Simulation summary

[r²SCAN on HSE06 geometries] HZO in Pc, #7, aluminum-on-zirconium substitution (Al_Zr), polar orthorhombic phase, Hf and Zr in alternate (001) planes, charge +1, spin 1, about C1 symmetry, nucleus: O with 1 Al at 1.93 Å, 2 Hf at 2.13 to 2.42 Å and 1 Zr at 2.32 Å, 2.7 Å from the atom with the most spin (remark: a lower, rearranged state exists; in a test radical the isotropic part was over 25% off the all-electron value): a_iso(¹⁷O) = -3.34 MHz, axial component of the ¹⁷O hyperfine tensor, (A∥ − A_iso)/2 = -4.45 MHz
[B3LYP-D4/C-PCM] first transition state in the aqueous cleavage of the Ga-P bond of GaCl2(H2O)-PH2 (a cluster model of GaP) by acid hydrolysis with H3O⁺, 3 further explicit waters, etchant at 1 mol/L, hydrolysis; at this point: H transfer: Ga-P bond distance (bond to the leaving group) = 2.351 angstrom, modulus of the imaginary frequency ωi = 1056 cm-1
[TASK] N vacancy near the interface of pseudomorphic Al0.5Ga0.5N on GaN(0001), 1.0-Å depth in Al0.5Ga0.5N relative to interface 1, where Al0.5Ga0.5N meets the (0001) Ga-face of GaN, 1 bonds to Al and 3 to Ga (remark: one site in one model; one charge is only metastable; the same calculation in HSE06 missed its lab check): Et − Ev (+3/+1), GaN = -0.05 eV, Et − Ev (+2/+1), GaN = -0.13 eV
[RPBE//rev-vdW-DF2] surface reaction Al(acac)(ads) → Al(ads) + acac(ads) on Ru(10-11), acac: acetylacetonate (remark: the barrier may be too low, as DFT didn't follow the whole path): Ea from the adsorbed reactant = 1.50 eV
[PBEsol ΔSCF on r²SCAN geometries] 4H-silicon carbide, niobium-on-silicon substitution (Nb_Si), 4H polytype, charge +1, on the Si site with 4 C at 1.88 to 1.89 Å, atom: C with 4 Si at 1.90 to 1.93 Å, 3.0 Å from the defect (remark: such values missed their lab check): carbon 1s core-electron binding energy minus its value at the same site in the defect-free lattice = 0.56 eV, C 1s binding energy minus its site-averaged value in the defect-free lattice = 0.59 eV
[LC-ωPBE-D3(BJ)/SMD//B3LYP-D4] aqueous-phase reaction between Si(NH2)4 and H2O forming NH3 and Si(OH)(NH2)3, non-ionized species at 1 mol·L⁻¹ in pure water, solvent not modeled explicitly (remark: checked against only a few measurements): change in Gibbs energy on reaction at 25 °C = -48.7 kJ mol⁻¹
[HSE06 on r²SCAN geometries] amorphous InGaZnO_x (In/Ga/Zn molar ratio 1/2/1), O atom (bonded to 1 In, 1 Ga and 2 Zn; to 1 Ga and 2 Zn without the defect; 3.64 Å from the defect) at interstitial H (charge +1; as a hydroxyl; nearest metals Zn at 2.4 Å, In at 2.6 Å, In at 2.6 Å, Ga at 2.9 Å and Ga at 3.0 Å) (remark: such values missed their lab check; a learned potential made the glass): ¹⁷O quadrupole coupling C_Q (eQV_zz/h) = 3.84 MHz
[PBEsol + Boltzmann transport with a constant mean free path] parkerite-type Ni3Bi2Se2, DFT structure at the r2SCAN level, a axis longest and c shortest (remark: the same calculation in r2SCAN missed its lab check): apparent charge-carrier density from the modulus of the mean Hall constant at 295 K = 21.8 ×10²² cm⁻³, Hall-effect mobility at 295 K per nm of carrier mean free path = 0.129 cm² V⁻¹ s⁻¹
[HSE06-D3(BJ)//r²SCAN+rVV10] amorphous Si3N4 with 4.3 NH2 and 4.3 NH per nm², MoO2Cl2 adsorbed on a full inhibitor layer of 2,2,6,6-tetramethyl-3,5-heptanedione (enol) (bound by Hthd + NH2* → C11H19O2* + NH3; 1.7 per nm²), 1.16 nm² cell (remark: not checked against measurements; one patch of a glass that a learned potential made; the slab has a lower form): E_ads of the molecule (negative = bound) = -0.46 eV
[ωB97M-V//ωB97X-D3(BJ)] dissociative ionization of gas-phase SiHBrI2 by electron impact to give SiBrI2⁺ + H + 2e⁻ (remark: not checked against measurements): thermochemical threshold Eth(0 K) = 10.93 eV
[PBE0-D3(BJ)//ωB97X-D3(BJ)] polar dissociation of an isolated C5F12 molecule by electron impact to isomerized CF3CF2CFCF2CF3⁺ and F⁻, parent molecule: perfluoropentane (remark: not checked against measurements): thermochemical threshold Eth(0 K) = 10.79 eV
[LAK on r²SCAN geometries] amorphous In-Ga oxide (In:Ga = 3:1), O atom (of those within 4 Å) whose 1s level changes most at an O vacancy (charge 0) (remark: such values missed their lab check; a learned potential made the glass; some sites may ionize in a larger cell; some sites aren't minima in HSE06; some sites include a lasting rearrangement of the glass): average absolute ¹⁷O quadrupole coupling constant C_Q for 14 sites = 4.10 MHz, ¹⁷O C_Q magnitude (min of 14 sites) = 1.41 MHz, maximum magnitude of the ¹⁷O quadrupolar coupling constant C_Q over 14 sites = 6.42 MHz, 1σ width of the distribution of oxygen-17 quadrupolar coupling (C_Q) magnitudes over 14 sites = 1.46 MHz, unsigned ¹⁷O QCC (C_Q), avg. of the 5 O(2 In, 1 Ga) sites = 4.81 MHz, size of the quadrupole coupling C_Q of ¹⁷O (mean over the 4 sites where it's bonded to 3 In) = 4.28 MHz
[r²SCAN-D4//ωB97X-D3(BJ)] Cl⁻ formation from gaseous TiOCl by electron-induced ion-pair dissociation, leaving TiO⁺ (remark: not checked against measurements): thermochemical threshold Eth(0 K) = 8.01 eV
[PBEsol + non-self-consistent spin-orbit coupling on rescaled r²SCAN geometries] tungsten disilicide in I4/mmm, #139, substrate-free layer, 1.17 nm thick, parallel to the (001) plane, slab of 9 atomic planes cleaved to leave Si 1.29 Å above the underlying W plane on each face, conduction along [110] at 300 K (remark: not checked against measurements): G_ball/W (ΔEF = -0.2 eV) = 6.62 G₀/nm, G_ball/W (ΔEF = -0.1 eV) = 5.11 G₀/nm, G_ball/W (ΔEF = +0.1 eV) = 7.21 G₀/nm, G_ball/W (ΔEF = +0.2 eV) = 7.27 G₀/nm
[rev-vdW-DF2] parallel-stacked bilayer BN (Ab Bc registry), out-of-plane pressure of 1 GPa, stacking labeled bottom to top, anions in uppercase (remark: not checked against measurements): dipole potential step (upper vacuum relative to lower vacuum) = 164.9 mV, interlayer C-mode frequency (rigid-layer approximation) = 39.7 cm-1, rigid-layer compressional mode frequency = 100.5 cm-1, mean on-site electrostatic potential of the top layer with respect to that of the bottom layer = 160.0 mV
[rev-vdW-DF2//r²SCAN+rVV10] α-cristobalite SiO2(101) with 4.9 Q3 silanols per nm², etch step (*O)3Si(OH) + FNO(g) → (*O)3SiF + OH(NO)(g) (FNO replacing OH), 1.63 nm² surface cell (remark: not checked against measurements): E_ads before reaction (negative = bound) = -0.43 eV, energy of the separated products relative to the separated reactants = -0.38 eV, reaction energy from the separated reactants to the separated products, at the best site found = -0.47 eV, ΔE from separated reactants to adsorbed products, prior to desorption = -0.72 eV, desorption energy of the product molecule = 0.35 eV